DFT results

Formula; Symmetry; Functional; Result
Cu3BiS4; I-42m; r²SCAN; "density 5.424 g/cm³; mean distance to the nearest neighbour 2.321 Å; lattice constant a 5.470 Å; lattice constant c 10.80 Å; mean distance from the Cu site to its 4 nearest neighbours 2.284 Å"
La2TeSeF2; Amm2; HSE; "density 6.370 g/cm³; mean distance to the nearest neighbour 2.726 Å; mean distance from F to its 3 nearest neighbours 2.449 Å"